First-principles data

Q: What does ωB97X-D3(BJ) give for gaseous HfCp2⁺ (doublet, cation of: bis(cyclopentadienyl)hafnium)?
A: The Hf partial atomic charge (Hirshfeld) is 0.69 e, the least positive Hirshfeld charge on one cyclopentadienyl ligand is 0.15 e, the most positive Hirshfeld charge on one cyclopentadienyl ligand is 0.16 e, the Hirshfeld atomic spin population of hafnium is 0.74 and the Hirshfeld spin population on each cyclopentadienyl ligand is 0.13.

Q: What does ωB97X-D3(BJ) give for gaseous HfCpBr (name: bromo(cyclopentadienyl)hafnium) (remark: a ground state's spin is unsure)?
A: The Hf partial atomic charge (Hirshfeld) is 0.36 e, the Hirshfeld charge on the Cp ligand is -0.11 e and the Br partial atomic charge (Hirshfeld) is -0.25 e.

Q: What does ωB97X-D3(BJ) give for gaseous HfO(OH)2⁺ (doublet, cation of: dihydroxooxohafnium)?
A: The Hf partial atomic charge (Hirshfeld) is 1.33 e, the Hirshfeld charge of the lone O atom attached to the central Hf atom is -0.17 e, the Hirshfeld q(OH) per ligand is -0.08 e, the Hirshfeld atomic spin population of hafnium is 0.04, the unpaired spin population on the terminal O of the central Hf from Hirshfeld analysis is 0.93 and the spin population of each hydroxido ligand (Hirshfeld) is 0.02.

Task: estimate the ωB97X-D3(BJ) result for gaseous HfCl(NH3)⁻ (triplet, anion of: amminechlorohafnium) (remark: a ground state's spin is unsure; more diffuse functions might bind the anion more).
Answer: Hf partial atomic charge (Hirshfeld) -0.24 e, Cl partial atomic charge (Hirshfeld) -0.34 e, net charge on the ammine ligand from Hirshfeld population analysis -0.42 e, Hirshfeld atomic spin population of hafnium 1.24, Hirshfeld atomic spin population of chlorine 0.01 and integrated Hirshfeld spin density on the NH₃ ligand 0.75

Task: estimate the ωB97X-D3(BJ) result for gaseous HfCl4(NH3) (name: amminetetrachlorohafnium).
Answer: Hf partial atomic charge (Hirshfeld) 0.59 e, Hirshfeld atomic charge of each Cl -0.21 e and net charge on the ammine ligand from Hirshfeld population analysis 0.26 e

Q: What does ωB97X-D3(BJ) give for gaseous HfCl(OMe)2⁻ (singlet, anion of: chlorodimethoxohafnium)?
A: The Hf partial atomic charge (Hirshfeld) is 0.08 e, the Cl partial atomic charge (Hirshfeld) is -0.38 e and the Hirshfeld charge summed over the atoms of a single methoxo ligand is -0.35 e.

Task: estimate the ωB97X-D3(BJ) result for gaseous HfBr2 (name: hafnium dibromide).
Answer: Hf partial atomic charge (Hirshfeld) 0.39 e and Hirshfeld atomic charge of each Br -0.20 e

Task: estimate the ωB97X-D3(BJ) result for gaseous Hf(iPr)Cl3⁺ (doublet, cation of: trichloro(isopropyl)hafnium).
Answer: Hf partial atomic charge (Hirshfeld) 0.73 e, Hirshfeld charge on the isopropyl group 0.53 e, Hirshfeld atomic charge of each Cl -0.09 e, Hirshfeld atomic spin population of hafnium 0.18, Hirshfeld spin population on the isopropyl ligand 0.80 and per-atom Cl Hirshfeld spin population 0.00

Task: estimate the ωB97X-D3(BJ) result for gaseous Hf(NEtMe)⁺ (singlet, cation of: (ethylmethylamido)hafnium).
Answer: Hf partial atomic charge (Hirshfeld) 0.82 e and net charge on the NEtMe moiety from Hirshfeld population analysis 0.18 e

Q: What does ωB97X-D3(BJ) give for gaseous HfCp(OMe)⁺ (doublet, cation of: (cyclopentadienyl)(methoxo)hafnium)?
A: The Hf partial atomic charge (Hirshfeld) is 0.86 e, the Hirshfeld charge on the Cp ligand is 0.20 e, the Hirshfeld fragment charge of CH3O is -0.07 e, the Hirshfeld atomic spin population of hafnium is 0.88, the Hirshfeld spin on Cp is 0.11 and the methoxido ligand spin population from Hirshfeld analysis is 0.01.

Q: What does ωB97X-D3(BJ) give for gaseous HfCl3(StBu) (name: (tert-butanethiolato)trichlorohafnium)?
A: The Hf partial atomic charge (Hirshfeld) is 0.59 e, the lowest Cl Hirshfeld atomic charge is -0.19 e, the highest Hirshfeld charge on any Cl atom is -0.17 e and the Hirshfeld charge on the tert-butanethiolato ligand is -0.05 e.

Q: What does ωB97X-D3(BJ) give for gaseous HfF2(OH)⁻ (singlet, anion of: difluoro(hydroxo)hafnium)?
A: The Hf partial atomic charge (Hirshfeld) is 0.05 e, the Hirshfeld atomic charge of each F is -0.35 e and the Hirshfeld charge on the hydroxyl group is -0.35 e.